Calculated properties

Experiment gives ZnSiP2 (chalcopyrite, I-42d) at ambient pressure a smallest direct gap of 2.96 eV (298 K, at Gamma). HSE06 hybrid DFT predicts that chalcopyrite ZnSiP2 (at 10 GPa) has a calculated minimum direct energy gap of 1.817 eV.
RS-DDH+SOC predicts that Hf3N2O3 [Cmcm, no. 63] has a calculated minimum direct energy gap of 5.093 eV.